Calculations on LaCuIn [P63/mmc] with r2SCAN (remark: doubtful: it relaxed to a cell whose proportions differ from the given one's by over 8%) yield a stiffness matrix element C33 of 54.19 GPa, a stiffness matrix element C44 of 24.23 GPa, an unscreened plasma energy averaged over polarisation directions of 3.937 eV, an in-plane Drude plasma frequency of 3.440 eV, a c-axis Drude plasma frequency of 4.777 eV and a (ρλ)_avg over directions of 13.72 10⁻¹⁶ Ω m².

With PBEsol, we obtain for CuRhMg4 [I422] a stiffness matrix element C33 of 123.5 GPa, a stiffness matrix element C44 of 37.43 GPa, a Poisson's ratio (Hill) of 0.274, a v_L (polycrystal) of 5.281 km s⁻¹, an isotropic aggregate V_S of 2.947 km s⁻¹ and a Debye characteristic temperature from elastic data of 373.9 K.

With PBEsol, we obtain for Al2CaS4 [I422] a stiffness matrix element C33 of 147.7 GPa, a stiffness matrix element C44 of 26.47 GPa, a Poisson's ratio (Hill) of 0.253, a v_L (polycrystal) of 5.611 km s⁻¹, an isotropic aggregate V_S of 3.225 km s⁻¹ and a Debye characteristic temperature from elastic data of 385.7 K.

Calculations on Bi3SbTe4I4 [P3m1] with LDA yield a stiffness matrix element C33 of 33.20 GPa, a stiffness matrix element C44 of 15.15 GPa, a maximum zone-centre phonon frequency ω_max of the modelled cell of 163.6 cm⁻¹, a ΔE_mix vs. P3m1 BiTeI and P3m1 SbTeI of -0.061 meV/atom and a Poisson's ratio (Hill) of 0.260.

Calculations on Ti2ScMgN [P4/mmm] with PBEsol yield a stiffness matrix element C33 of 247.5 GPa, a stiffness matrix element C44 of 87.11 GPa, an unscreened plasma energy averaged over polarisation directions of 3.455 eV, an in-plane Drude plasma frequency of 3.365 eV, a c-axis Drude plasma frequency of 3.628 eV and a (ρλ)_avg over directions of 14.41 10⁻¹⁶ Ω m².

With PBEsol, we obtain for Al6Ti2Y [P6/mmm] a stiffness matrix element C33 of 150.0 GPa, a stiffness matrix element C44 of 75.22 GPa, a Poisson's ratio (Hill) of 0.227, a v_L (polycrystal) of 7.114 km s⁻¹, an isotropic aggregate V_S of 4.228 km s⁻¹ and a Debye characteristic temperature from elastic data of 539.0 K.

Calculations on Al4Mo2Y [I4/mmm] with PBEsol yield a stiffness matrix element C33 of 305.7 GPa, a stiffness matrix element C44 of 78.18 GPa, a Poisson's ratio (Hill) of 0.235, a v_L (polycrystal) of 6.904 km s⁻¹, an isotropic aggregate V_S of 4.062 km s⁻¹ and a Debye characteristic temperature from elastic data of 521.9 K.

Calculations on TaZrSi [I4/mmm] with SG4 yield a stiffness matrix element C33 of 347.1 GPa, a stiffness matrix element C44 of 88.66 GPa and a Poisson's ratio (Hill) of 0.322.

With PBEsol, we obtain for CaSr4Ba [P4/mmm] a stiffness matrix element C33 of 16.41 GPa, a stiffness matrix element C44 of 13.78 GPa and a Poisson's ratio (Hill) of 0.289.

With PBEsol, we obtain for SrMg2Cu2 [I4/mmm] a stiffness matrix element C33 of 72.94 GPa, a stiffness matrix element C44 of 21.92 GPa, a Poisson's ratio (Hill) of 0.322, a v_L (polycrystal) of 4.218 km s⁻¹, an isotropic aggregate V_S of 2.162 km s⁻¹ and a Debye characteristic temperature from elastic data of 259.4 K.

With PBEsol, we obtain for ZnHf5 [P-62m] a stiffness matrix element C33 of 197.2 GPa, a stiffness matrix element C44 of 51.63 GPa, an unscreened plasma energy averaged over polarisation directions of 1.667 eV, an in-plane Drude plasma frequency of 1.549 eV, a c-axis Drude plasma frequency of 1.881 eV and a (ρλ)_avg over directions of 40.65 10⁻¹⁶ Ω m².

Calculations on Mo4NbZr [P-3m1] with HSE06 yield a stiffness matrix element C33 of 231.4 GPa, a stiffness matrix element C44 of 90.50 GPa, a Poisson's ratio (Hill) of 0.348, a v_L (polycrystal) of 5.752 km s⁻¹, an isotropic aggregate V_S of 2.776 km s⁻¹ and a Debye characteristic temperature from elastic data of 364.1 K.

With HSE06, we obtain for CrWN [P4/nmm] a stiffness matrix element C33 of 608.7 GPa, a stiffness matrix element C44 of 118.3 GPa, a Poisson's ratio (Hill) of 0.290, a v_L (polycrystal) of 6.721 km s⁻¹, an isotropic aggregate V_S of 3.656 km s⁻¹ and a Debye characteristic temperature from elastic data of 555.6 K.

Calculations on Al2CuPt2 [P3m1] with PBEsol yield a stiffness matrix element C33 of 278.2 GPa, a stiffness matrix element C44 of 17.85 GPa, an unscreened plasma energy averaged over polarisation directions of 6.151 eV, an in-plane Drude plasma frequency of 6.868 eV, a c-axis Drude plasma frequency of 4.377 eV and a (ρλ)_avg over directions of 9.838 10⁻¹⁶ Ω m².

Calculations on SiSe2 [I-42d] with r2SCAN yield a stiffness matrix element C33 of 43.24 GPa, a stiffness matrix element C44 of 29.31 GPa, a Poisson's ratio (Hill) of 0.215, a v_L (polycrystal) of 3.505 km s⁻¹, an isotropic aggregate V_S of 2.111 km s⁻¹ and a Debye characteristic temperature from elastic data of 233.4 K.

With HSE06, we obtain for Al3CoTa2 [R-3m] a stiffness matrix element C33 of 372.3 GPa, a stiffness matrix element C44 of 125.3 GPa, a Poisson's ratio (Hill) of 0.255, a v_L (polycrystal) of 5.920 km s⁻¹, an isotropic aggregate V_S of 3.396 km s⁻¹ and a Debye characteristic temperature from elastic data of 460.9 K.

Calculations on Pb4Si3C [P3m1] with LDA yield a stiffness matrix element C33 of 137.1 GPa, a stiffness matrix element C44 of 28.33 GPa, a Poisson's ratio (Hill) of 0.268, a v_L (polycrystal) of 3.725 km s⁻¹, an isotropic aggregate V_S of 2.098 km s⁻¹ and a Debye characteristic temperature from elastic data of 237.8 K.

With PBEsol, we obtain for GaIrV [P-62m] a stiffness matrix element C33 of 405.5 GPa, a stiffness matrix element C44 of 83.65 GPa, a Poisson's ratio (Hill) of 0.312, a v_L (polycrystal) of 5.415 km s⁻¹, an isotropic aggregate V_S of 2.829 km s⁻¹ and a Debye characteristic temperature from elastic data of 393.1 K.

With PBEsol, we obtain for PdTiZr [P4/nmm] a stiffness matrix element C33 of 163.5 GPa, a stiffness matrix element C44 of 72.23 GPa, an unscreened plasma energy averaged over polarisation directions of 4.024 eV, an in-plane Drude plasma frequency of 4.307 eV, a c-axis Drude plasma frequency of 3.387 eV and a (ρλ)_avg over directions of 12.36 10⁻¹⁶ Ω m².

With CAM-B3LYP, we obtain for PbMg2SiAs4 [I-4] a stiffness matrix element C33 of 82.53 GPa, a stiffness matrix element C44 of 43.35 GPa, a Poisson's ratio (Hill) of 0.269, a v_L (polycrystal) of 4.659 km s⁻¹, an isotropic aggregate V_S of 2.620 km s⁻¹ and a Debye characteristic temperature from elastic data of 292.9 K.

Calculations on Y5C [R-3m] with rVV10 yield a stiffness matrix element C33 of 95.26 GPa, a stiffness matrix element C44 of 13.58 GPa, a Poisson's ratio (Hill) of 0.292, a v_L (polycrystal) of 4.237 km s⁻¹, an isotropic aggregate V_S of 2.294 km s⁻¹ and a Debye characteristic temperature from elastic data of 251.3 K.

With PBEsol, we obtain for BiHf2N [P63/mmc] a stiffness matrix element C33 of 230.4 GPa, a stiffness matrix element C44 of 93.07 GPa, a Poisson's ratio (Hill) of 0.345, a v_L (polycrystal) of 3.945 km s⁻¹, an isotropic aggregate V_S of 1.920 km s⁻¹ and a Debye characteristic temperature from elastic data of 248.8 K.

Calculations on SnLa2CaN [P4/mmm] with HSE06 yield a stiffness matrix element C33 of 114.6 GPa, a stiffness matrix element C44 of 54.95 GPa, a Poisson's ratio (Hill) of 0.218, a v_L (polycrystal) of 4.834 km s⁻¹, an isotropic aggregate V_S of 2.902 km s⁻¹ and a Debye characteristic temperature from elastic data of 324.4 K.

With PBEsol, we obtain for Sr2LaTaO6 [R-3] a stiffness matrix element C33 of 183.9 GPa, a stiffness matrix element C44 of 39.96 GPa, a Poisson's ratio (Hill) of 0.330, a v_L (polycrystal) of 5.425 km s⁻¹, an isotropic aggregate V_S of 2.731 km s⁻¹ and a Debye characteristic temperature from elastic data of 369.6 K.

Calculations on Hf4InAl [P-6m2] with PBEsol yield a stiffness matrix element C33 of 223.6 GPa, a stiffness matrix element C44 of 56.47 GPa, an unscreened plasma energy averaged over polarisation directions of 3.840 eV, an in-plane Drude plasma frequency of 3.347 eV, a c-axis Drude plasma frequency of 4.671 eV and a (ρλ)_avg over directions of 11.93 10⁻¹⁶ Ω m².

With HSE06, we obtain for CrHf4 [I4/m] a stiffness matrix element C33 of 242.5 GPa, a stiffness matrix element C44 of 38.44 GPa, a Poisson's ratio (Hill) of 0.301, a v_L (polycrystal) of 3.816 km s⁻¹, an isotropic aggregate V_S of 2.034 km s⁻¹ and a Debye characteristic temperature from elastic data of 247.0 K.

With PBEsol, we obtain for Mg3Y2O6 [R3m] a stiffness matrix element C33 of 156.1 GPa, a stiffness matrix element C44 of 51.84 GPa, a Poisson's ratio (Hill) of 0.314, a v_L (polycrystal) of 6.857 km s⁻¹, an isotropic aggregate V_S of 3.573 km s⁻¹ and a Debye characteristic temperature from elastic data of 498.9 K.

With PBEsol, we obtain for Ti2Zr3Al [P4/mmm] a stiffness matrix element C33 of 133.6 GPa, a stiffness matrix element C44 of 61.54 GPa, an unscreened plasma energy averaged over polarisation directions of 4.262 eV, an in-plane Drude plasma frequency of 4.706 eV, a c-axis Drude plasma frequency of 3.194 eV and a (ρλ)_avg over directions of 9.293 10⁻¹⁶ Ω m².

Calculations on In2YS3 [P-3m1] with r2SCAN yield a stiffness matrix element C33 of 82.24 GPa, a stiffness matrix element C44 of 16.93 GPa, a Poisson's ratio (Hill) of 0.310, a v_L (polycrystal) of 4.054 km s⁻¹, an isotropic aggregate V_S of 2.127 km s⁻¹ and a Debye characteristic temperature from elastic data of 243.2 K.

Calculations on MoHfS3Te [P3m1] with rev-vdW-DF2 yield a stiffness matrix element C33 of 60.30 GPa, a stiffness matrix element C44 of 10.34 GPa and a Poisson's ratio (Hill) of 0.363.

Calculations on RbAgTe [P-6m2] with vdW-DF3-opt2 yield a stiffness matrix element C33 of 29.59 GPa, a stiffness matrix element C44 of 10.90 GPa, a Poisson's ratio (Hill) of 0.265, a v_L (polycrystal) of 2.984 km s⁻¹, an isotropic aggregate V_S of 1.688 km s⁻¹ and a Debye characteristic temperature from elastic data of 172.4 K.

Calculations on Ir6MoZr [P4/mmm] with PBEsol yield a stiffness matrix element C33 of 555.0 GPa, a stiffness matrix element C44 of 260.6 GPa, a Poisson's ratio (Hill) of 0.236, a v_L (polycrystal) of 5.689 km s⁻¹, an isotropic aggregate V_S of 3.342 km s⁻¹ and a Debye characteristic temperature from elastic data of 450.0 K.